DFT results

Within r2SCAN, ZrTi3As4 [P3m1] is found to have a zirconium 4d occupation number per atom of 3.1, a DOS-weighted average of E − EF over occupied Zr 4d states of -3.05 eV, a titanium 3d occupation number per atom of 2.9, a DOS-weighted average of E − EF over occupied Ti 3d states of -2.50 eV, an arsenic 4s occupation number per atom of 1.6 and a DOS-weighted average of E − EF over occupied As 4s states of -11.68 eV.
AgCO2N3 [No. 57] was studied in r2SCAN, where its nitrogen 2p occupation number per atom equals 2.9 and its occupied N 2p band center relative to the valence band maximum equals -4.99 eV.
TiNi9In2 [P4/mmm] was studied in r2SCAN, where its titanium 3d occupation number per atom equals 2.9, its DOS-weighted average of E − EF over occupied Ti 3d states equals -2.63 eV, its nickel 3d occupation number per atom equals 8.9, its DOS-weighted average of E − EF over occupied Ni 3d states equals -1.84 eV, its indium 5s occupation number per atom equals 1.3 and its DOS-weighted average of E − EF over occupied In 5s states equals -6.65 eV.
Within r2SCAN, Na2BaMg(PO4)2 [No. 147] is found to have a barium 5p occupation number per atom of 5.9, an occupied Ba 5p band center relative to the valence band maximum of -10.07 eV, a phosphorus 3p occupation number per atom of 1.1, an occupied P 3p band center relative to the valence band maximum of -4.77 eV, an oxygen 2p occupation number per atom of 5.2 and an occupied O 2p band center relative to the valence band maximum of -2.46 eV.
Ca8Pd2Ga [No. 8] was studied in r2SCAN, where its palladium 4d occupation number per atom equals 9.7, its DOS-weighted average of E − EF over occupied Pd 4d states equals -3.01 eV, its gallium 4s occupation number per atom equals 1.7, its DOS-weighted average of E − EF over occupied Ga 4s states equals -5.59 eV, its gallium 4p occupation number per atom equals 3.6 and its DOS-weighted average of E − EF over occupied Ga 4p states equals -1.05 eV.
Within r2SCAN, La3Pd8Zn3 [No. 12] is found to have a zinc 3d occupation number per atom of 10 and a DOS-weighted average of E − EF over occupied Zn 3d states of -7.22 eV.
CaFe3Al9 [No. 12] was studied in r2SCAN, where its iron 3d occupation number per atom equals 7.0, its DOS-weighted average of E − EF over occupied Fe 3d states equals -2.20 eV, its aluminum 3p occupation number per atom equals 2.3 and its DOS-weighted average of E − EF over occupied Al 3p states equals -3.84 eV.
Within r2SCAN, Ag8Zn3Al2 [No. 12] is found to have a silver 4d occupation number per atom of 9.8, a DOS-weighted average of E − EF over occupied Ag 4d states of -5.07 eV, a zinc 3d occupation number per atom of 10, a DOS-weighted average of E − EF over occupied Zn 3d states of -7.68 eV, an aluminum 3p occupation number per atom of 3.0 and a DOS-weighted average of E − EF over occupied Al 3p states of -3.17 eV.
La6Ru2Ag [No. 12] was studied in r2SCAN, where its silver 4d occupation number per atom equals 9.7 and its DOS-weighted average of E − EF over occupied Ag 4d states equals -4.94 eV.
Ba2AuGa2 [No. 15] was studied in r2SCAN, where its gallium 4p occupation number per atom equals 2.7 and its DOS-weighted average of E − EF over occupied Ga 4p states equals -2.27 eV.
Within r2SCAN, Zr3Rh4Ge2Si2 [No. 71] is found to have a germanium 4p occupation number per atom of 3.0, a DOS-weighted average of E − EF over occupied Ge 4p states of -3.41 eV, a silicon 3p occupation number per atom of 2.8 and a DOS-weighted average of E − EF over occupied Si 3p states of -4.11 eV.
Within r2SCAN+rVV10, K2Cd3Br8 [No. 12] is found to have a potassium 3p occupation number per atom of 6.0, an occupied K 3p band center relative to the valence band maximum of -11.82 eV, a cadmium 4d occupation number per atom of 10, an occupied Cd 4d band center relative to the valence band maximum of -6.89 eV, a bromine 4p occupation number per atom of 5.7 and an occupied Br 4p band center relative to the valence band maximum of -1.15 eV.